1. SnW3Se8 (tin tungsten selenide) (Imm2, orthorhombic): WC (remark: doubtful: it includes the strain energy of another functional's geometry) formation energy -0.29 eV/atom
2. manganese sulfide (P63mc, hexagonal): r²SCAN (remark: not the ground state) magnetization M 2.50 μ_B/atom
3. B11 TiAu, under uniaxial strain of +0.8% in the [001] direction: r2SCAN-L near-Fermi-level density of states (DOS, window half-width ≈ 0.2 eV) 0.518 states/eV per atom, average Fermi velocity 4.024 10⁵ m/s, ΔE vs. the undeformed cell 0.205 meV/atom, uniaxial stress (+ tensile, − compressive) 0.608 GPa
4. gamma′-Cu3Al: EAM (force field) (remark: doubtful: it relaxed to a cell whose proportions differ from the given one's by over 8%) atomic volume 13.2 Å³ per atom
5. WS2 (P-6m2): mTASK (remark: doubtful) effective mass of electrons 0.40 m_e
6. MgHg4SeTe4 (Imm2): SOGGA calculated bandgap 0.00 eV
7. YAB (YAl3B4O12) (R32): PBEsol effective mass of electrons 1.97 m_e
8. Hf2Pt6B (Fm-3m): LDA calculated bandgap 0.00 eV